Calculated properties

| crystal | case | method | remark | Gibbs energy of the seventh transition state relative to the separated reactants (Si-N breaks, 25 °C) [kJ/mol] | Gibbs energy of the product complex relative to the separated reactants (25 °C) [kJ/mol] |
|---|---|---|---|---|---|
| HF-induced splitting of the Si–N bond in a water-solvated silicon nitride cluster (Si(NH2)2(OH)-NHSiH3) | 6 further explicit waters, etchant at 1 mol/L, associative path | LC-ωPBE-D3(BJ)/SMD//B3LYP-D4 | this method missed its lab check | -22.7 | -63.3 |